First-principles data

[rev-vdW-DF2] RuF5 on Ru/Si-terminated RuSi(110) (CsCl type) with 14.4 Si/nm² precoverage, in-plane cell area 0.97 nm² (remark: an adsorbed state may be short-lived; it may split as it lands): closest Ru(ads)–Si(surf) contact = 2.40 Å, closest F(ads)–Si(surf) contact = 1.75 Å, longest Ru-F bond length in the adsorbate = 2.17 Å